Computed values

DFT-r2SCAN gives Sr3CaN2F2 (space group R-3m) (remark: doubtful: the cell and its end members may not have kept one structure) a formation energy referenced to the Fd3̄m phases of Sr₂NF and Ca₂NF of 16.44 meV atom⁻¹.
r2SCAN+D3(BJ)-ATM predicts that ordered Sr₀.₅Ca₁.₅NF (space group R3̄m) (remark: doubtful: it includes the strain energy of another functional's geometry) has a formation energy referenced to the Fd3̄m phases of Sr₂NF and Ca₂NF of 24.56 meV atom⁻¹.